Compound, Space group, Case, Theory, Remark, Result
WMoSeTe3, P3m1, "Fe substituting for Mo (site 1 of 2), 1 in 6", HSE06, "doubtful: the moment doesn't fit the electron count, so bands are partly filled on this k-mesh", theoretical energy gap between occupied and unoccupied states 0.000 eV; net spin magnetization integrated over the cell 3 μB; largest on-site spin moment 3.227 μB
FeSi-type ruthenium monosilicide, P213, "substitutional Cd impurity at the Si site (Cd_Si), site fraction 1/16", TASK, -, theoretical energy gap between occupied and unoccupied states 0.000 eV
Ga5Al3TeSe7, P3m1, "substitutional Br impurity at the Se site (Br_Se) (site 3 of 7), site fraction 1/21", LDA, -, theoretical energy gap between occupied and unoccupied states 0.000 eV
Ba2H3Br, P-3m1, "substitutional O impurity at the H site (O_H) (12-fold site), with 8.33% oxygen", HSE06, -, theoretical energy gap between occupied and unoccupied states 0.000 eV
SrCuAs, P63/mmc, -, vdW-DF-cx, -, theoretical energy gap between occupied and unoccupied states 0.000 eV
ZrV2O7 (zirconium vanadate), Pa-3, "substitutional Ir impurity at the vanadium site (Ir_V), site fraction 1/8", HSE06, -, theoretical energy gap between occupied and unoccupied states 2.069 eV
kesterite-type Cu2ZnGeTe4, -, "substitutional Sn impurity at the Cu site (Sn_Cu) (site 1 of 2), site fraction 1/10", vdW-DF3-opt2, -, theoretical energy gap between occupied and unoccupied states 0.000 eV
chalcopyrite zinc tin antimonide, -, "substitutional Cd impurity at the Zn site (Cd_Zn), site fraction 1/8", B3LYP, "doubtful: the run may have ended in a false, metastable or unconverged electronic or spin state", theoretical energy gap between occupied and unoccupied states 0.118 eV
GeS2 (germanium disulfide), Fdd2, "substitutional Bi impurity at the S site (Bi_S) (site 2 of 3), site fraction 1/24", HISS, -, theoretical energy gap between occupied and unoccupied states 1.661 eV; net spin magnetization integrated over the cell 1 μB; largest on-site spin moment 0.362 μB
RbKAu2S2, Amm2, "substitutional As impurity at the S site (As_S) (6-fold site), site fraction 1/8", HISS, -, theoretical energy gap between occupied and unoccupied states 1.538 eV; net spin magnetization integrated over the cell 1 μB; largest on-site spin moment 0.369 μB
rocksalt lead selenide, -, "substitutional Ru impurity at the Pb site (Ru_Pb), site fraction 1/16", HSE06, -, theoretical energy gap between occupied and unoccupied states 0.413 eV
orthorhombic Cu2MnGeSe4, -, "neutral interstitial F (F_i), supercell of 32 atoms", vdW-DF-C09, -, theoretical energy gap between occupied and unoccupied states 0.000 eV
BaInSb, Pnma, "substitutional Bi impurity at the Sb site (Bi_Sb), site fraction 1/8", HSE06, -, theoretical energy gap between occupied and unoccupied states 0.000 eV
TaNbAsP, Cc, "neutral Nb vacancy (V_Nb) (site 1 of 2), supercell of 32 atoms", r2SCAN, -, theoretical energy gap between occupied and unoccupied states 0.000 eV
Mg3MnO4, Cmmm, "substitutional Ni impurity at the Mn site (Ni_Mn), site fraction 1/8", LDA, -, theoretical energy gap between occupied and unoccupied states 0.218 eV
Ga3Al2N2As3, Cm, -, PBEsol, -, theoretical energy gap between occupied and unoccupied states 0.000 eV